Crystal & Symmetry & Case & Functional & Average phonon linewidth-to-frequency ratio at 300 K from the r2SCAN Boltzmann transport equation with the mass of one element modified [%] & Relative coherence contribution to the lattice thermal conductivity at 300 K (BTE, r2SCAN, one element's mass changed) [%] & Γ_4ph/Γ_total of heat-carrying phonons at 300 K (r2SCAN, BTE, mass of one element changed) [%] & Λ_50 at 300 K (phonon BTE, r2SCAN, mass of one element changed) [nm] \\
\hline
TlDy3Te2 & Immm, no. 71 & temperature: 300, mass of: Te, mass: 32.0 & Boltzmann equation in r²SCAN, with Te's mass set to 32 & 0.50 & 0.63 & 23.7 & 66.0 \\